1. lithium aluminum selenide [R-3m]: PBE+D3(BJ) wavenumber of the lowest-lying optical phonon at the Brillouin zone centre (negative if imaginary) 110.9 cm⁻¹
2. LaKO2 [R-3m], on the lattice of KGdO2: DFT (PBEsol) wavenumber of the lowest-lying optical phonon at the Brillouin zone centre (negative if imaginary) 112.1 cm⁻¹
3. Li5Hg [P-6m2]: PET-OMAD-S (machine-learned potential) wavenumber of the lowest-lying optical phonon at the Brillouin zone centre (negative if imaginary) 47.13 cm⁻¹
4. AlIn2N3 [I-4m2], on the lattice of Ga2AlN3: DFT (PBEsol) wavenumber of the lowest-lying optical phonon at the Brillouin zone centre (negative if imaginary) 53.72 cm⁻¹
5. Si2GeSn [P3m1]: PW91 wavenumber of the lowest-lying optical phonon at the Brillouin zone centre (negative if imaginary) 57.24 cm⁻¹
6. Sn3In3ZrBa [P4mm]: SevenNet-0 (machine-learned potential) (remark: doubtful: it relaxed to a cell whose proportions differ from the given one's by over 8%) wavenumber of the lowest-lying optical phonon at the Brillouin zone centre (negative if imaginary) -33.90 cm⁻¹
7. CaNa [P4/mmm]: DFT (PBEsol) wavenumber of the lowest-lying optical phonon at the Brillouin zone centre (negative if imaginary) 123.8 cm⁻¹
8. Cs2IBr [Fm-3m], +1.6% biaxial strain in the (001) plane, other dimensions held: DFT (PBE) wavenumber of the lowest-lying optical phonon at the Brillouin zone centre (negative if imaginary) 39.21 cm⁻¹
9. bismuth telluride [R-3m], +2.4% biaxial strain in the (0001) plane: MACE-MPA-0+D3(BJ) (machine-learned potential) wavenumber of the lowest-lying optical phonon at the Brillouin zone centre (negative if imaginary) 42.79 cm⁻¹
10. SrVSb2 [I4/mmm]: PET-OMat-S (machine-learned potential) (remark: not the ground state) wavenumber of the lowest-lying optical phonon at the Brillouin zone centre (negative if imaginary) -47.34 cm⁻¹
11. boron nitride, atomically thin sheet, -1% biaxial strain in its plane: DFT (r2SCAN) wavenumber of the lowest-lying optical phonon at the Brillouin zone centre (negative if imaginary) 824.8 cm⁻¹
12. Pt2Co3Mo5 [P4/mmm]: MACE-MPA-0 (machine-learned potential) wavenumber of the lowest-lying optical phonon at the Brillouin zone centre (negative if imaginary) 54.32 cm⁻¹